Cu2PdO4 in C2/m, (100) surface by r2SCAN → surface formation energy 0.19 J m⁻²